* SrCa2YSe4 (P2/m), neutral Ca vacancy (site 2 of 2), 32-atom cell, from the pure elements: AM05 (remark: doubtful: it includes the strain energy of another functional's geometry) E_form 2.1 eV
* tetragonal AuPd4La2Sb3 (P-4m2, no. 115), neutral Au_i defect, 30-atom supercell, referenced to the pure elements: WC (remark: doubtful: it includes the strain energy of another functional's geometry) E_form 1.3 eV
* cubic CdPo (F-43m, no. 216), neutral Cd_Po defect, 32-atom host supercell, Cd-rich regime: MS1 (remark: doubtful: it includes the strain energy of another functional's geometry) E_form 2.0 eV
* tetragonal CuIr4La2Si3 (P-4m2, no. 115), neutral V_Ir defect (site 1 of 3), 30-atom supercell, referenced to the pure elements: SevenNet-l3i5 (machine-learned potential) E_form 2.3 eV